Computed values

compound & space group & theory & result \\
\hline
LaPdScSe$_{3}$ & P2$_{1}$/m & DFT-r2SCAN & modulus of the scandium nuclear quadrupole coupling e²Qq/h 4.79 MHz; highest Sc NQR frequency 0.925 MHz \\
Cs$_{2}$TlScS$_{4}$ & Fddd & r2SCAN+rVV10 & modulus of the sulfur nuclear quadrupole coupling e²Qq/h 22.4 MHz; highest S NQR frequency 11.2 MHz \\
CsInAl$_{2}$Br$_{8}$ & R$\bar{3}$ & r2SCAN+rVV10 & modulus of the indium nuclear quadrupole coupling e²Qq/h 0.224 MHz; highest In NQR frequency 0.037 MHz; principal component of the electric field gradient at the aluminum site -0.25 ×10²¹ V/m²; EFG asymmetry parameter η at the Al site 0.00; modulus of the aluminum nuclear quadrupole coupling e²Qq/h 0.873 MHz; highest Al NQR frequency 0.262 MHz \\
Y$_{8}$GaAs$_{3}$Se$_{4}$ & R$\bar{3}$m & DFT-r2SCAN & modulus of the arsenic nuclear quadrupole coupling e²Qq/h 10.8 MHz; highest As NQR frequency 5.98 MHz \\
Li$_{2}$Sr$_{2}$Nb$_{4}$O$_{13}$ & I4/mmm & DFT-r2SCAN & modulus of the strontium nuclear quadrupole coupling e²Qq/h 1.04 MHz; highest Sr NQR frequency 0.174 MHz \\
Tl$_{2}$AgBiBr$_{6}$ & P2$_{1}$/c & r2SCAN+rVV10 & modulus of the bismuth nuclear quadrupole coupling e²Qq/h 20.0 MHz; highest Bi NQR frequency 3.27 MHz \\
HfTaNiSi2 & C2/m & DFT-r2SCAN & modulus of the tantalum nuclear quadrupole coupling e²Qq/h 949 MHz; highest Ta NQR frequency 190 MHz; principal component of the electric field gradient at the nickel site 2.35 ×10²¹ V/m²; EFG asymmetry parameter η at the Ni site 0.10; modulus of the nickel nuclear quadrupole coupling e²Qq/h 9.19 MHz; highest Ni NQR frequency 4.60 MHz \\
CaMg2Pt2 & I4/mmm & DFT-r2SCAN & modulus of the magnesium nuclear quadrupole coupling e²Qq/h 0.761 MHz; highest Mg NQR frequency 0.228 MHz \\